Within DFT-PBEsol, Ni3 Pd1 Pt4 Si4 (I-42m) is found to have a calculated band gap of 0.00 eV. Within DFT-PBEsol, As1 Sr4 (Pm-3m) is found to have a calculated band gap of 0.00 eV.